First-principles data

compound & case & method & workfunction [eV] \\
\hline
(001)-oriented L10 PtZn surface & a half-occupied layer of Zn termination above Pt & r²SCAN & 4.14 \\